Computed values

When monoclinic RbKAuSb in P21/m is calculated with r²SCAN (remark: doubtful), the ε_∞ (isotropic average) is 6.584 and the directionally averaged long-wavelength refractive index is 2.566.
When FrCsAgInCl6 in F-43m is calculated with GGA-PBEsol (remark: doubtful), the ε_∞ (isotropic average) is 4.050 and the directionally averaged long-wavelength refractive index is 2.012.
When monoclinic PbCd4Te2Se3 in Cm is calculated with r²SCAN, the ε_∞ (isotropic average) is 7.213 and the directionally averaged long-wavelength refractive index is 2.686.
When tetragonal Mg2AuGaS4 in I-42m is calculated with HLE16, the ε_∞ (isotropic average) is 4.361, the directionally averaged long-wavelength refractive index is 2.088 and the birefringence (n_e − n_o) is -0.106.
When cubic Cs2NaLuI6 in Fm-3m is calculated with GGA-PBEsol, the ε_∞ (isotropic average) is 3.736, the directionally averaged long-wavelength refractive index is 1.933 and the birefringence (n_e − n_o) is 0.000.
When AuRhO2 in P63/mmc is calculated with GGA-PBEsol (remark: doubtful), the ε_∞ (isotropic average) is 15.71, the average lattice thermal conductivity at room temperature is 59.82 W/mK, the lattice thermal conductivity perpendicular to the c axis at room temperature is 67.45 W/mK, the phonon thermal conductivity along the c-axis at room temperature is 44.55 W/mK, the average κ_L at room temperature (isotopically pure) is 59.88 W/mK and the directionally averaged long-wavelength refractive index is 3.963.
When tetragonal Ga4Al2P3As3 in P-4m2 (uniaxial strain ε = +1.5% along [100]) is calculated with GGA-PBEsol (remark: doubtful), the ε_∞ (isotropic average) is 10.95 and the directionally averaged long-wavelength refractive index is 3.309.
When orthorhombic PbCd2Se3 in Imm2 (same cell size and shape as PbCd2S3) is calculated with N12, the ε_∞ (isotropic average) is 7.444 and the directionally averaged long-wavelength refractive index is 2.728.
When tetragonal RbNaMg2As2 in P4mm is calculated with SG4 (remark: doubtful), the ε_∞ (isotropic average) is 7.987 and the directionally averaged long-wavelength refractive index is 2.826.
We ran r²SCAN on monoclinic Cd2Sn3O8 in C2/m and found that its ε_∞ (isotropic average) is 3.967 and its directionally averaged long-wavelength refractive index is 1.992.
When CaAg2S2 in P-3m1 is calculated with GGA-PBEsol (remark: doubtful), the ε_∞ (isotropic average) is 7.959 and the directionally averaged long-wavelength refractive index is 2.821.
When AlInS2Se in Cc is calculated with GGA-PBEsol, the ε_∞ (isotropic average) is 5.307 and the directionally averaged long-wavelength refractive index is 2.304.